Computed values

formula  theory  result
ZrO2(110) [Fm-3m] deposited on Si(100) [Fd-3m]  r2SCAN+rVV10  shortest distance across 1.69 Å; interface dipole -2.04 eV
ZrAl3(101) [I4/mmm] deposited on InVO4(001) [Cmcm], coincidence cell 2  r2SCAN+rVV10  shortest distance across 1.75 Å; interface dipole 0.836 eV
Pm-3m NbIr3(100) on P-3m1 ZrSe2(0001)  r2SCAN+rVV10  shortest distance across 2.44 Å; interface dipole -0.157 eV
HfO2(100) [P4_2/nmc] deposited on ZnTe(110) [F-43m]  r2SCAN+rVV10 with HSE06 band edges  valence offset (film less substrate) -3.26 eV; conduction offset (film less substrate) 1.01 eV